Simulation summary

Compound, Space group, Case, Functional, Remark, "Defect–dislocation binding energy at EF = EV + 0.01 eV, positive for attraction [eV]", "Defect–dislocation binding energy at EF = EV + 4.81 eV, positive for attraction [eV]"
cubic carbon, Fd-3m, "Co substituting for C at the 90° Shockley partial, Burgers vector 1/6⟨112⟩, line along ⟨110⟩, glide plane (111), core structure: glide set, with the double-period reconstruction, one defect per 10.1 Å of line", HSE06 on r2SCAN geometries, the same calculation in r2SCAN missed its lab check in Si, 1.98, 5.02